Relaxed structures from a DFT study of these cases:
- an O vacancy with added H near the interface of amorphous HfO2 on amorphous Al2O3
- an O vacancy near the interface of amorphous HfO2 on amorphous Al2O3

They can include metastable forms and reference structures, such as a clean host or a free molecule. Learned potentials proposed many of the starting structures, and made any amorphous part.

A periodic cell (Al52HHf40O157, charge +3), relaxed in r2SCAN:
250
Lattice="11 0 0 0 11 0 0 0 23.3476" pbc="T T T"
O 6.61 2.635 0.14
Al 3.37 7.208 0.051
O 0.808 4.558 0.164
Hf 0.138 6.625 0.212
O 9.619 3.158 0.443
Hf 1.23 9.564 0.369
Hf 4.654 2.211 0.485
O 3.873 5.457 0.457
O 2.416 0.244 0.567
Al 8.25 5.593 0.556
O 7.386 7.17 0.825
Hf 8.237 1.796 0.873
Hf 4.554 9.978 1.041
O 1.834 7.651 1.131
O 10.176 8.305 1.123
Hf 8.149 8.95 1.054
O 4.501 7.832 1.351
O 8.72 10.981 1.521
O 0.943 2.001 1.679
O 6.403 9.851 1.729
O 9.873 5.601 1.843
O 7.397 4.831 1.929
Hf 5.39 5.716 1.925
O 4.978 3.687 1.983
O 4.457 1.064 2.06
Hf 10.992 3.798 2.147
O 0.871 9.956 2.353
O 7.123 1.758 2.68
O 3.406 9.913 2.684
Hf 2.315 0.72 2.771
O 1.495 4.527 3.049
Hf 2.886 7.966 3.079
Hf 10.626 8.465 3.177
O 8.444 9.024 3.159
O 3.836 6.217 3.272
Hf 7.386 10.873 3.379
O 9.524 3.455 3.591
Hf 8.399 5.224 3.622
O 6.491 6.443 3.609
O 1.103 7.247 3.601
Hf 5.279 2.602 3.705
O 3.446 1.842 4.126
O 9.433 6.986 4.178
O 8.94 0.507 4.537
O 1.232 0.873 4.453
O 7.025 3.912 4.494
O 4.483 4.221 4.601
Hf 2.574 5.13 4.607
Hf 7.42 7.941 4.728
O 6.299 9.716 4.671
O 3.179 8.409 4.993
O 10.774 9.188 5.022
Hf 8.351 2.443 5.102
O 6.423 1.481 5.167
Hf 10.75 0.13 5.512
O 1.851 3.498 5.545
Hf 5.671 5.564 5.633
O 7.743 6.02 5.71
O 4.133 0.242 6.042
O 1.266 6.056 5.989
O 5.777 7.601 5.961
Hf 4.597 9.263 6.006
Hf 2.604 1.627 6.097
O 9.984 5.05 6.085
Hf 10.466 7.176 6.069
O 10.247 2.094 6.222
O 8.569 8.592 6.202
O 3.763 5.85 6.438
O 1.393 0.03 6.847
O 4.302 2.808 6.961
O 8.055 3.147 6.953
Hf 0.571 4.115 6.98
Hf 5.609 1.215 7.17
O 0.847 8.2 7.306
O 9.859 10.63 7.413
O 7.686 0.816 7.507
O 6.244 5.012 7.512
Hf 8.368 5.082 7.497
Hf 7.876 9.831 7.539
Hf 2.499 6.968 7.592
O 5.831 10.111 7.654
O 1.56 2.446 7.823
O 9.526 6.876 7.843
O 3.635 8.706 7.818
Hf 9.364 1.806 8.114
Hf 0.588 9.932 8.335
O 10.02 3.828 8.438
O 1.441 5.351 8.353
O 3.799 0.788 8.604
Hf 4.831 4.016 8.571
O 5.94 2.347 8.904
O 4.079 5.877 9.267
O 8.356 9.265 9.326
O 10.937 0.837 9.37
Hf 4.224 9.938 9.375
Hf 2.174 1.643 9.566
O 8.292 5.446 9.572
O 3.143 3.502 9.68
O 2.065 10.358 9.727
Hf 9.374 7.35 9.815
O 2.216 7.325 9.89
O 10.941 8.681 9.893
O 8.798 2.225 10.034
O 5.725 8.453 9.961
Hf 2.154 5.232 10.221
O 5.818 10.957 10.344
O 0.689 3.859 10.537
Hf 9.54 4.094 10.528
O 5.633 3.969 10.772
Hf 4.45 7.16 10.802
Hf 5.576 1.886 10.861
O 10.405 6.109 11.031
Hf 7.183 9.61 10.988
O 3.692 1.47 11.216
O 3.593 8.983 11.206
Hf 10.154 0.861 11.278
Hf 1.482 8.924 11.285
O 8.217 7.838 11.363
O 1.238 1.493 11.567
O 8.234 0.224 11.743
Al 6.505 4.829 11.964
O 3.122 5.956 11.964
O 6.032 6.518 12.037
O 10.949 10.13 12.062
O 10.106 2.706 12.165
Al 0.805 3.219 12.175
O 8.254 4.609 12.226
Al 2.688 1.223 12.678
O 6.441 1.924 12.716
Al 10.62 6.393 12.769
O 1.037 7.51 12.791
Al 7.403 7.403 12.878
O 6.779 9.127 12.956
O 0.49 4.836 13.074
O 2.096 10.438 13.168
Al 8.068 1.138 13.338
O 2.245 3.023 13.253
Al 2.553 6.679 13.499
O 9.782 0.633 13.712
O 4.166 0.66 13.652
O 6.342 4.368 13.736
O 9.037 6.861 13.658
Al 0.321 10.61 13.834
O 3.484 8.172 13.935
Al 8.115 4.241 14.004
Al 5.611 1.411 14.211
Al 3.525 10.002 14.217
O 8.513 2.609 14.356
O 4.222 5.785 14.417
Al 1.414 4.14 14.534
O 6.974 0.345 14.593
Al 4.894 4.263 14.637
O 6.66 7.31 14.678
Al 6.797 9.562 14.682
O 0.891 1.177 14.804
Al 10.21 2.033 14.868
Al 4.83 7.451 14.892
O 1.817 5.899 14.975
O 10.845 9.593 15.213
O 10.773 3.758 15.288
O 5.109 9.453 15.28
Al 8.416 7.193 15.422
O 5.082 2.693 15.465
O 8.386 5.179 15.578
O 8.249 9.066 15.598
O 2.281 3.214 15.803
O 3.08 10.813 15.768
Al 2.242 1.372 15.948
O 10.071 6.977 16.204
O 9.7 1.199 16.345
Al 10.408 5.167 16.348
Al 9.302 10.384 16.329
O 4.189 7.234 16.548
Al 0.07 8.435 16.519
Al 2.399 6.311 16.632
Al 4.35 10.208 16.948
O 7.179 3.038 17.143
O 1.628 7.869 17.188
Al 5.452 2.331 17.292
Al 7.904 4.821 17.271
O 0.917 5.31 17.3
Al 8.417 1.707 17.418
O 3.313 4.946 17.442
O 7.931 0.016 17.463
O 5.352 0.61 17.518
O 7.332 6.773 17.453
Al 2.16 3.548 17.557
O 10.314 9.665 17.634
O 2.728 1.758 17.65
Al 5.538 7.397 17.69
O 9.596 4.542 17.863
O 5.537 9.136 17.918
H 3.994 5.367 18.036
O 2.972 10.088 18.154
Al 6.739 10.33 18.547
Al 2.168 8.659 18.701
O 4.96 3.271 18.759
O 5.054 6.166 18.807
O 8.959 2.099 19.03
O 1.075 3.521 18.951
Al 0.159 5.096 19.047
O 7.54 4.881 19.054
Al 2.803 0.572 19.166
Al 5.835 4.721 19.232
Al 8.072 7.171 19.177
Al 10.754 10.418 19.191
O 0.952 0.682 19.413
O 7.708 8.952 19.357
O 9.764 6.879 19.454
Al 8.841 3.772 19.648
O 0.723 9.017 19.658
O 1.202 6.297 19.895
O 3.178 7.937 19.941
O 6.721 0.428 20.042
O 2.844 2.029 20.241
Al 1.096 2.29 20.207
Al 0.056 7.576 20.433
O 9.53 10.879 20.361
Al 8.252 1.268 20.528
Al 4.068 3.217 20.505
O 10.264 4.304 20.503
O 3.85 10.685 20.471
Al 2.792 6.338 20.767
O 7.161 7.048 20.792
O 5.527 4.601 20.91
O 7.918 3.041 20.985
O 3.032 4.564 21.065
Al 7.296 8.816 21.087
Al 4.04 8.959 21.163
Al 5.329 0.349 21.259
O 5.193 2.261 21.487
O 5.733 9.428 21.491
Al 5.961 6.166 21.724
O 4.447 7.058 21.809
O 0.504 2.466 21.877
Al 6.57 3.507 21.963
O 0.131 8.1 22.124
Al 9.576 10.645 22.114
O 8.431 0.961 22.328
Al 10.424 3.953 22.331
O 2.026 6.381 22.397
O 8.45 9.274 22.355
O 9.589 5.615 22.657
O 6.844 5.109 22.814
O 3.173 9.034 22.788
Al 2.558 4.598 22.892
O 0.113 10.994 22.853
O 5.103 0.354 23.025
O 2.837 2.825 23.191
Al 1.34 1.61 23.297

A periodic cell (Al52HHf40O157, charge +1), relaxed in r2SCAN:
250
Lattice="11 0 0 0 11 0 0 0 23.3476" pbc="T T T"
Al 3.314 7.197 0.024
O 6.613 2.76 0.057
O 0.765 4.549 0.132
Al 7.895 5.748 0.182
Hf 0.087 6.59 0.254
Hf 1.189 9.54 0.367
Hf 4.663 2.299 0.457
O 9.666 3.123 0.499
O 3.774 5.471 0.495
O 2.406 0.209 0.556
O 7.212 7.287 0.72
Hf 8.19 1.864 0.856
Hf 4.529 10.006 0.998
O 10.117 8.313 1.135
Hf 8.114 8.998 1.095
O 1.775 7.629 1.155
O 4.445 7.847 1.323
O 8.646 0.019 1.503
O 0.972 1.974 1.69
O 7.501 4.953 1.712
O 6.346 9.87 1.783
Hf 5.356 5.809 1.865
O 4.414 1.154 2.027
O 5.036 3.766 1.97
O 10.203 5.706 2.02
Hf 0.059 3.815 2.152
O 0.903 9.874 2.378
O 7.079 1.78 2.652
O 3.446 9.948 2.671
Hf 2.334 0.734 2.766
O 1.638 4.425 3.037
Hf 2.901 8.006 3.072
Hf 10.666 8.323 3.155
O 8.442 9.039 3.173
O 3.89 6.275 3.299
Hf 7.367 10.9 3.395
O 9.539 3.483 3.544
Hf 8.422 5.259 3.466
O 6.552 6.457 3.532
Hf 5.277 2.633 3.676
O 1.188 7.175 3.685
O 3.467 1.832 4.141
O 9.421 6.978 4.199
O 1.245 0.863 4.45
O 7.059 3.945 4.386
O 8.957 0.534 4.498
O 4.488 4.232 4.607
Hf 2.585 5.168 4.602
Hf 7.44 7.94 4.732
O 6.326 9.734 4.715
O 3.202 8.493 4.967
O 10.777 9.144 4.979
O 6.439 1.514 5.138
Hf 8.378 2.479 5.055
Hf 10.759 0.091 5.484
O 1.888 3.514 5.558
Hf 5.692 5.556 5.628
O 7.745 6.019 5.708
O 5.769 7.586 5.912
O 1.294 6.046 6.037
Hf 4.618 9.265 6.03
O 4.155 0.245 6.068
Hf 2.613 1.624 6.093
O 10.023 5.064 6.099
Hf 10.502 7.177 6.09
O 10.267 2.074 6.178
O 8.567 8.595 6.22
O 3.789 5.871 6.447
O 1.403 0.007 6.829
O 8.071 3.147 6.908
O 4.325 2.801 6.982
Hf 0.607 4.114 6.993
Hf 5.631 1.218 7.172
O 0.89 8.194 7.315
O 9.882 10.606 7.402
O 7.708 0.798 7.485
O 6.258 5.002 7.505
Hf 8.397 5.085 7.474
Hf 2.528 6.941 7.646
Hf 7.899 9.814 7.582
O 5.857 10.102 7.686
O 1.575 2.42 7.817
O 9.557 6.901 7.849
O 3.671 8.683 7.842
Hf 9.399 1.776 8.072
O 10.036 3.792 8.402
O 1.469 5.319 8.386
Hf 0.626 9.923 8.351
O 3.839 0.769 8.641
Hf 4.86 4.014 8.602
O 5.979 2.337 8.909
O 4.09 5.882 9.273
O 10.967 0.802 9.355
O 8.374 9.234 9.374
Hf 4.26 9.914 9.411
O 8.343 5.455 9.527
Hf 2.192 1.642 9.585
O 3.159 3.499 9.665
O 2.102 10.321 9.741
Hf 9.401 7.312 9.849
O 2.201 7.291 9.918
O 10.962 8.666 9.905
O 8.82 2.157 9.979
O 5.776 8.428 10.003
Hf 2.151 5.209 10.27
O 5.838 10.924 10.409
O 0.748 3.754 10.517
Hf 9.549 4.025 10.492
O 5.591 3.966 10.772
Hf 4.519 7.109 10.84
Hf 5.588 1.875 10.858
O 10.509 6.026 10.972
Hf 7.22 9.576 11.062
O 3.701 1.476 11.215
O 3.621 8.928 11.225
Hf 10.166 0.8 11.267
Hf 1.503 8.868 11.316
O 8.343 7.837 11.48
O 1.26 1.405 11.557
O 8.228 0.236 11.767
O 8.222 4.412 12.03
Al 6.48 4.721 12.046
O 3.192 5.923 11.988
O 6.107 6.464 12.032
O 10.134 2.648 12.099
O 10.958 10.085 12.097
Al 0.838 3.128 12.172
Al 2.721 1.179 12.688
O 6.459 2.042 12.688
Al 10.712 6.262 12.726
O 1.094 7.427 12.798
O 0.587 4.743 13.044
Al 7.46 7.296 12.961
O 6.805 9.053 13.005
O 2.112 10.422 13.209
Al 8.103 1.284 13.323
O 2.217 2.896 13.294
O 9.05 6.325 13.538
O 4.24 0.603 13.603
Al 2.698 6.61 13.569
O 9.79 0.672 13.709
O 6.556 4.515 13.838
Al 8.357 4.494 13.918
Al 0.319 10.627 13.856
O 3.53 8.165 13.994
Al 5.606 1.513 14.171
Al 3.569 9.995 14.235
O 8.62 2.766 14.287
O 6.989 0.429 14.533
O 4.345 5.795 14.502
Al 1.465 4.097 14.564
Al 6.813 9.66 14.671
O 6.719 7.257 14.754
O 0.871 1.159 14.852
Al 10.215 2.072 14.892
O 1.879 5.858 15.003
Al 4.866 7.46 15.005
Al 5.409 4.556 15.167
O 10.814 9.6 15.217
O 10.8 3.794 15.315
O 5.158 9.445 15.331
O 5.15 2.699 15.439
O 8.22 9.117 15.61
O 8.448 5.196 15.72
O 3.121 10.837 15.764
O 2.287 3.19 15.866
Al 8.187 7.251 15.879
Al 2.222 1.358 15.97
O 9.709 1.179 16.342
O 9.973 7.042 16.262
Al 9.31 10.384 16.326
Al 10.271 5.175 16.401
Al 0.026 8.443 16.523
Al 2.308 6.314 16.697
O 4.173 7.258 16.671
Al 4.332 10.234 16.992
O 7.263 2.761 17.147
Al 5.505 2.307 17.203
Al 7.673 4.527 17.16
H 4.085 4.911 17.239
O 1.585 7.901 17.177
O 0.812 5.38 17.323
O 5.352 0.606 17.533
Al 8.514 1.606 17.518
O 7.318 7.14 17.517
O 7.968 10.957 17.529
Al 2.136 3.482 17.606
O 3.187 5.007 17.641
O 10.314 9.683 17.647
O 2.591 1.693 17.688
Al 5.494 7.487 17.831
O 9.549 4.463 17.926
O 5.454 9.214 18.037
O 2.911 10.111 18.159
O 4.809 3.198 18.612
Al 6.691 10.392 18.591
Al 2.102 8.688 18.691
Al 5.659 4.766 18.839
O 7.419 4.824 18.921
O 1.024 3.535 18.97
Al 0.085 5.098 19.049
O 9.033 2.079 19.105
Al 2.735 0.575 19.193
O 5.251 6.447 19.199
Al 8.057 7.321 19.192
Al 10.701 10.419 19.229
O 0.897 0.675 19.477
O 9.725 6.93 19.456
O 7.66 9.067 19.464
Al 8.786 3.818 19.587
O 0.676 9.026 19.685
O 1.132 6.295 19.909
O 3.087 7.961 19.928
O 6.678 0.494 20.085
O 2.793 2.052 20.239
Al 1.043 2.3 20.221
Al 4.044 3.247 20.403
O 9.494 10.877 20.407
O 10.19 4.338 20.539
Al 0.014 7.585 20.458
O 3.795 10.699 20.497
Al 8.235 1.309 20.559
O 5.452 4.496 20.597
Al 2.721 6.347 20.755
O 7.256 7.093 20.845
O 7.876 3.085 20.955
O 2.994 4.572 21.067
Al 3.974 8.957 21.148
Al 5.775 6.182 21.178
Al 7.25 8.844 21.174
Al 5.276 0.38 21.269
O 5.095 2.282 21.487
O 5.66 9.433 21.539
O 4.34 7.046 21.748
Al 6.451 3.55 21.812
O 0.465 2.459 21.89
O 0.071 8.105 22.155
Al 9.547 10.683 22.153
O 8.43 1.023 22.342
Al 10.36 3.929 22.344
O 1.959 6.385 22.394
O 8.406 9.342 22.416
O 6.525 5.215 22.565
O 9.473 5.595 22.745
O 3.111 9.02 22.78
O 0.086 0.008 22.897
Al 2.514 4.598 22.868
O 5.143 0.415 23.046
O 2.809 2.831 23.208
Al 1.326 1.594 23.302

A periodic cell (Al52HHf40O157, charge +3), relaxed in r2SCAN:
250
Lattice="11 0 0 0 11 0 0 0 23.3476" pbc="T T T"
Al 3.479 7.234 0.027
Al 7.689 5.713 0.058
O 0.708 4.574 0.156
Hf 10.929 6.608 0.3
O 2.286 0.261 0.418
Hf 1.153 9.552 0.374
Hf 4.785 2.216 0.535
O 9.672 3.027 0.533
O 3.793 5.56 0.605
O 6.855 7.2 0.635
Hf 8.151 1.773 0.799
Hf 7.876 8.904 1.13
Hf 4.454 10.022 1.124
O 9.716 8.054 1.166
O 8.481 10.9 1.379
O 1.293 7.764 1.484
O 4.301 7.889 1.476
O 0.967 2.011 1.617
O 7.445 4.984 1.665
Hf 5.377 5.812 1.942
O 4.309 1 2.007
O 5.039 3.712 1.997
O 6.196 9.776 2.003
O 10.174 5.614 2.053
Hf 0.013 3.781 2.166
O 0.528 10.109 2.209
O 6.949 1.72 2.508
O 3.095 9.902 2.648
Hf 2.286 0.808 2.73
O 1.674 4.377 2.956
Hf 10.668 8.368 3.01
Hf 2.855 7.952 3.248
O 8.438 9.083 3.164
Hf 8.462 5.286 3.412
O 3.877 6.248 3.362
Hf 7.379 10.923 3.442
O 6.591 6.498 3.539
O 9.549 3.478 3.557
Hf 5.351 2.654 3.751
O 1.131 7.194 3.941
O 3.488 1.905 4.085
O 9.474 7.017 4.105
O 9.062 0.562 4.389
O 1.326 0.845 4.448
O 7.095 3.928 4.365
Hf 2.615 4.991 4.528
O 4.56 4.293 4.622
Hf 7.599 7.974 4.752
O 6.477 9.755 4.831
O 10.823 9.148 4.893
O 6.575 1.47 5.049
Hf 8.484 2.468 5.073
O 3.348 8.365 5.1
Hf 10.824 0.062 5.445
O 1.919 3.444 5.578
Hf 5.875 5.591 5.552
O 7.935 5.979 5.561
Hf 10.84 7.17 5.926
O 5.914 7.566 5.944
O 4.287 0.229 5.983
O 10.321 5.081 6.049
Hf 2.714 1.567 6.081
O 10.387 2.011 6.121
O 1.617 5.976 6.088
Hf 4.776 9.287 6.094
O 8.684 8.56 6.268
O 4.471 2.734 6.739
O 1.51 10.975 6.796
O 8.312 3.192 6.889
O 4.168 5.66 6.868
Hf 0.844 4.151 7.147
Hf 5.755 1.186 7.202
O 1.099 8.208 7.245
O 7.862 0.812 7.33
O 6.571 4.96 7.347
Hf 8.655 5.171 7.335
O 10.024 10.589 7.404
Hf 2.769 7.002 7.578
Hf 8.04 9.823 7.578
O 6.008 10.123 7.697
O 1.772 2.419 7.84
O 9.894 6.894 7.781
O 3.788 8.822 7.855
Hf 9.569 1.744 7.999
Hf 4.975 4.107 8.157
Hf 0.792 9.917 8.333
O 10.175 3.804 8.474
O 1.935 5.213 8.467
O 3.995 0.809 8.557
O 6.127 2.499 8.771
O 0.114 0.828 9.335
O 8.348 5.646 9.331
O 8.535 9.227 9.376
Hf 4.335 10.071 9.5
O 3.801 3.25 9.613
O 3.109 6.994 9.566
Hf 2.283 1.679 9.674
O 2.175 10.417 9.743
Hf 9.541 7.284 9.791
O 8.886 1.986 9.869
O 0.293 8.474 9.923
O 5.027 5.386 10.028
O 5.822 8.617 10.036
Hf 9.133 3.988 10.335
Hf 2.879 4.978 10.301
O 5.972 0.113 10.407
O 1.521 3.553 10.545
Hf 5.55 2.107 10.749
O 7.228 3.774 10.904
O 10.335 5.769 10.941
Hf 4.599 7.335 10.924
Hf 7.346 9.652 11.053
Hf 10.217 0.951 11.211
O 3.699 1.276 11.21
O 3.552 9.046 11.296
O 8.495 7.861 11.48
Hf 1.45 9.031 11.51
Al 6.085 4.873 11.601
O 1.22 1.385 11.703
O 8.387 0.214 11.781
O 10.189 2.972 11.819
O 3.133 6.143 11.97
O 6.163 6.598 11.999
Al 0.949 3.205 12.149
O 4.747 3.767 12.135
O 10.917 10.145 12.096
O 6.513 1.811 12.571
Al 10.709 6.131 12.618
Al 2.744 1.145 12.72
O 0.966 7.436 12.787
Al 7.532 7.272 12.899
O 6.896 9.055 12.979
O 0.768 4.781 13.066
Al 8.124 1.278 13.271
O 2.035 10.399 13.306
O 2.235 2.836 13.422
O 9.029 6.056 13.389
O 6.698 4.655 13.461
O 4.214 0.458 13.601
O 9.925 0.924 13.57
Al 2.554 6.619 13.572
Al 5.055 4.184 13.853
Al 0.291 10.741 13.89
Al 5.647 1.303 13.982
Al 8.263 4.55 14.134
O 3.462 8.107 14.068
O 8.613 2.837 14.196
O 4.309 5.684 14.322
Al 3.518 9.937 14.314
O 7.075 0.361 14.531
Al 1.5 4.109 14.623
O 6.733 7.268 14.723
Al 6.784 9.58 14.671
Al 10.204 2.154 14.909
Al 4.859 7.279 14.935
O 5.26 2.748 14.997
O 0.816 1.196 15.054
O 1.905 5.874 15.112
O 10.693 9.647 15.17
O 10.773 3.871 15.322
O 5.113 9.421 15.326
O 8.138 9.091 15.74
O 8.353 5.267 15.804
O 3.048 10.863 15.808
Al 8.142 7.256 15.922
O 2.255 3.269 16.004
Al 2.218 1.424 16.094
O 9.527 1.203 16.248
O 9.974 7.063 16.229
Al 9.25 10.395 16.341
Al 10.323 5.24 16.418
Al 0.044 8.482 16.467
O 4.262 7.054 16.649
Al 5.7 2.357 16.685
Al 2.41 6.298 16.814
Al 4.364 10.323 16.944
O 5.367 0.745 17.112
O 7.325 3.001 17.069
O 1.609 7.924 17.185
Al 7.837 4.727 17.407
O 0.825 5.373 17.394
Al 8.435 1.663 17.502
O 7.231 6.892 17.491
O 10.334 9.716 17.606
O 7.972 10.975 17.63
Al 1.933 3.712 17.7
O 2.667 1.834 17.83
Al 5.495 7.5 17.835
H 4.011 2.673 17.996
O 4.859 3.254 17.954
O 9.551 4.539 17.955
O 5.469 9.248 17.988
O 3.097 5.079 18.067
O 2.951 10.175 18.215
Al 2.068 8.758 18.7
Al 6.835 10.176 18.676
Al 4.641 4.79 18.833
O 0.819 3.555 19.04
O 9.026 2.075 19.082
O 7.471 4.994 19.126
Al 10.943 5.176 19.181
O 5.232 6.419 19.195
Al 10.65 10.424 19.204
Al 2.697 0.624 19.282
Al 7.923 6.895 19.317
O 0.837 0.686 19.474
O 9.669 6.815 19.5
O 7.613 8.764 19.45
Al 8.701 3.774 19.686
O 0.608 9.031 19.679
O 2.981 7.979 19.975
O 6.639 0.353 20.055
O 0.982 6.327 20.097
Al 0.902 2.304 20.238
O 2.664 2.117 20.325
O 9.395 10.755 20.371
Al 8.18 1.213 20.495
O 5.015 4.317 20.506
Al 10.877 7.651 20.497
O 10.068 4.289 20.646
O 3.69 10.732 20.6
O 7.679 2.933 20.829
Al 2.535 6.438 20.919
O 7.166 6.939 20.983
Al 5.638 6.038 21.068
Al 3.612 3.196 21.244
Al 7.153 8.679 21.175
Al 3.878 8.982 21.163
Al 5.269 0.273 21.305
O 2.675 4.699 21.265
O 5.583 9.356 21.412
O 5.029 2.123 21.543
Al 6.302 3.411 21.689
O 4.276 6.986 21.728
O 0.406 2.434 21.937
Al 9.396 10.536 22.138
O 10.933 8.178 22.2
O 8.397 0.974 22.271
Al 10.314 3.924 22.418
O 6.386 5.043 22.392
O 8.231 9.245 22.435
O 1.925 6.588 22.653
O 9.349 5.55 22.798
O 3.126 8.997 22.86
O 10.921 10.933 22.879
O 5.259 0.271 23.106
O 3.151 3.065 23.053
Al 2.457 4.753 23.082
Al 0.944 1.391 23.299
O 6.639 2.734 23.332
